{"compound": "initially bare Mo(211), after adsorbing 12.4 Br per nm²", "system": "0.97 nm² cell", "method": "r2SCAN+rVV10", "remark": "a rebuilt layer, which a real surface needn't reach; from a provisional projection; r2SCAN+rVV10's magnetism here may be an artefact", "average back-bond ICOHP to Mo before surface modification (bonds that stay intact, surface Mo that receives 1 added Br) [eV]": -2.19, "mean ICOHP of remaining molybdenum–molybdenum back bonds after the modification at surface Mo attached to 1 added Br [eV]": -2.15}
{"compound": "initially bare α-MoO3(010), after adsorbing 3.1 HBr per nm²", "system": "1.29 nm² cell", "method": "r2SCAN+rVV10", "remark": "a rebuilt layer, which a real surface needn't reach; from a provisional projection; the slab may be too thin", "mean ICOHP of the intact O–Mo back bonds before modification, for surface O bonded to 1 H of the added atoms [eV]": -5.21, "mean ICOHP per intact O–Mo back bond in the modified surface, surface O carrying 1 added H [eV]": -4.66}